Computed values

With PBEsol, we obtain for AlNb5HfN7 (I4mm) an energy of formation of -1.3 eV per atom.